Calculated properties

[scalar-relativistic Hartree-Fock] isolated neutral Ca–Ca atom pair, lowest electronic state found, relative to the separate atoms (remark: not checked against measurements): potential energy of interaction with the atoms 3 Å apart = 0.923 eV, potential energy of interaction with the atoms 3.25 Å apart = 0.592 eV, potential energy of interaction with the atoms 3.5 Å apart = 0.354 eV, potential energy of interaction with the atoms 3.75 Å apart = 0.139 eV
[HISS + transition-state theory with r2SCAN prefactors] interstitial H in amorphous Ga-Zn-O with an Ga/Zn atomic ratio of 1/5, 150-atom sample no. 2 (remark: a learned potential made the glass; the activation energy is too high, to judge by measurements): log10 defect diffusivity (cm²/s), 100 °C, E_F at conduction band minimum, trapping at q = -1 = -20.9, log10 defect diffusivity (cm²/s), 200 °C, E_F at conduction band minimum, trapping at q = -1 = -16.8, log10 defect diffusivity (cm²/s), 300 °C, E_F at conduction band minimum, trapping at q = -1 = -14.1, log10 defect diffusivity (cm²/s), 400 °C, E_F at conduction band minimum, trapping at q = -1 = -12.2
[r2SCAN ΔSCF on r2SCAN+rVV10 geometries] hydroxylated m-HfO₂(1̄11) slab with 2.3 singly coordinated and 2.3 bridge-bonded OH groups per nm² of surface, C atom (in C6H17HfN2; bonded to 3 H and N; one of 2 alike) of the adsorbed product of the step O-Hf(NEtMe)3* → O-HfH(NEtMe)2* + MeN=CHMe (earlier: Hf(NEtMe)4 binds at O-H and loses NEtMe as HNEtMe), coverage 0.76 per nm² (remark: its lab check passed, but had no case like this; the product may have lower forms): C 1s XPS binding energy referred to the vacuum level of the surface before adsorption and calibrated to a single measured peak = 290.54 eV
[r2SCAN] a-InGaO (In:Ga = 1:1), O atom (bonded to 3 In and 1 Ga; 3.25 Å from the defect) at interstitial H (charge +1; as a hydroxyl; nearest metals Ga at 2.4 Å, In at 2.7 Å, In at 2.8 Å, Ga at 3.1 Å and Ga at 3.3 Å) (remark: not checked against measurements; a learned potential made the glass; without the cell's charged background, about 0.2 eV higher per unit of positive charge; with the core hole its sign may differ): initial-state oxygen 1s core-electron binding energy minus its mean value in the film without defects = 0.46 eV, initial-state contribution to the O 1s binding energy shift, referenced to the same atom with no defect present = -0.10 eV
[scalar-relativistic r2SCAN] an isolated pair of neutral Ne and Re atoms, lowest electronic state found: energy of the highest occupied orbital at an internuclear distance of 2 Å = -4.45 eV, energy of the highest occupied orbital at an internuclear distance of 2.2 Å = -4.48 eV, energy of the highest occupied orbital at an internuclear distance of 2.4 Å = -4.56 eV, energy of the highest occupied orbital at an internuclear distance of 2.6 Å = -4.64 eV, energy of the highest occupied orbital at an internuclear distance of 2.8 Å = -4.72 eV, energy of the highest occupied orbital at an internuclear distance of 3 Å = -4.78 eV
[LAK on r2SCAN geometries] amorphous oxide with a metal composition of In:Ga:Zn = 5:1:6, O atom (bonded to 2 In and 2 Zn; 2.91 Å from the defect) at interstitial H (charge -1; as H on metal; nearest metals Zn at 1.7 Å, Zn at 1.7 Å, Ga at 2.8 Å, Zn at 3.0 Å and In at 3.1 Å) (remark: such values missed their lab check; a learned potential made the glass; usually not the lowest form at this charge): ¹⁷O NMR quadrupolar coupling parameter C_Q = 1.99 MHz
[r2SCAN+rVV10] polar orthorhombic (Pca21) Hf0.5Zr0.5O2 with La on 6.25% of the cation sites and compensating vacancies on 1.56% of the O sites, clamped to the polar phase's (001) plane at +1% biaxial strain, in its own lowest orientation, one quasi-random Hf15Zr15La2O63 cell (remark: not checked against measurements): energy above the polar Pca2_1 film = -5.5 meV per formula unit
[ωB97M-V/C-PCM//B3LYP-D4] the aqueous cleavage of the Ge-Ge bond of GeH(SiH3)2-GeH3 (a cluster model of SiGe) by water, 3 further explicit waters, in pure water, direct path with no adduct (remark: this method missed its lab check; in ωB97M-V/SMD it lies below a neighboring minimum, so is no barrier from that side): G_rel of the 2nd TS (H transfer, 25 °C, reference: reactants at infinite separation) = 170.2 kJ/mol
[r2SCAN+rVV10] Cu₂O(100) surface bearing 5.6 bridging OH groups per nm², representing the native oxide of copper, reaction OH* + BuPO3H2 → O2P(OH)Bu* + H2O (BuPO3H2 = butylphosphonic acid), 1.43 nm² cell (remark: this method missed its lab check on barriers): transition-state energy relative to the adsorbed state = 0.50 eV, TS energy relative to separated reactants = -1.17 eV
[transition-state theory with Eckart tunneling on ωB97M-V//ωB97X-D3(BJ)] the gas-phase protolysis GaF3 + HCl → GaClF2 + HF (remark: this method missed its lab check on rates; overstated, as the saddle lies below the reactants): log10 of the high-pressure-limit rate constant (cm³ molecule⁻¹ s⁻¹) at 100 °C = -9.5, log10 of the high-pressure-limit rate constant (cm³ molecule⁻¹ s⁻¹) at 200 °C = -9.7, log10 of the high-pressure-limit rate constant (cm³ molecule⁻¹ s⁻¹) at 300 °C = -10.1, log10 of the high-pressure-limit rate constant (cm³ molecule⁻¹ s⁻¹) at 400 °C = -10.4
[HSE06] cubic magnesium monoxide (#225), Ge replacing Mg (GeMg), in its lowest form at each charge (remark: not checked against measurements): ε(0/+2) − E_v = 4.10 eV, shift per unit pressure of the (+2/0) defect level measured from the valence band edge, E_T − E_V = 26 meV/GPa, d(E_C − E_T)/dp, +2/0 level = 38 meV/GPa
[transition-state theory on RPBE] Cr/Co(0001) (single adatom) (remark: the same calculation in r2SCAN+rVV10 missed its lab check on barriers; functionals disagree on its spin): per-path rate constant for hopping in the lowest-barrier direction at 25 °C = 6.6e+10 s⁻¹